Simulation summary

Task: estimate the r²SCAN with the gap of HSE06, with independent particles result for BaBi2O4 (C2/m) (gap: own, wavelength: 532, pitch: 239, height: 266).
Answer: real part of the film's complex refractive index at 532 nm 2.04 and film extinction coefficient at 532 nm 0.00